Computed values

Sc₄Ru₃Pt (space group R3̄m) by r2SCAN meta-GGA => shear modulus 69.0 GPa, modulus of elasticity 180 GPa, Poisson's ratio 0.31, volumetric mass density 8.53 g/cc, bulk modulus 155 GPa, universal anisotropy index A^U 0.18
MgTeF₆ (space group R3̄) by r2SCAN meta-GGA => shear modulus 22.8 GPa, modulus of elasticity 47.7 GPa, Poisson's ratio 0.04, volumetric mass density 3.86 g/cc, bulk modulus 13.4 GPa, universal anisotropy index A^U 4.4
PdSi4P4 (space group P1) by r2SCAN meta-GGA => shear modulus 59.4 GPa, modulus of elasticity 148 GPa, Poisson's ratio 0.24, volumetric mass density 3.51 g/cc, bulk modulus 95.1 GPa, universal anisotropy index A^U 0.61
SrAgGe3 (space group I4mm) by r2SCAN meta-GGA => shear modulus 23.3 GPa, modulus of elasticity 62.3 GPa, Poisson's ratio 0.34, volumetric mass density 6.25 g/cc, bulk modulus 64.0 GPa, universal anisotropy index A^U 0.79
LiCaN (space group Pnma) by r2SCAN meta-GGA => shear modulus 43.4 GPa, modulus of elasticity 109 GPa, Poisson's ratio 0.26, volumetric mass density 2.39 g/cc, bulk modulus 75.3 GPa, universal anisotropy index A^U 0.13
RhCuZnIn (space group F4̄3m) by r2SCAN meta-GGA => shear modulus 24.0 GPa, modulus of elasticity 68.2 GPa, Poisson's ratio 0.42, volumetric mass density 9.74 g/cc, bulk modulus 148 GPa, universal anisotropy index A^U 19
Co2Ni3Cu (space group P4/mmm) by r2SCAN meta-GGA => shear modulus 87.0 GPa, modulus of elasticity 230 GPa, Poisson's ratio 0.32, volumetric mass density 9.24 g/cc, bulk modulus 211 GPa, universal anisotropy index A^U 2.8
CuMg₂GaSe₄ (space group I4̄2m) by r2SCAN meta-GGA => shear modulus 22.1 GPa, modulus of elasticity 58.8 GPa, Poisson's ratio 0.33, volumetric mass density 4.30 g/cc, bulk modulus 57.6 GPa, universal anisotropy index A^U 0.85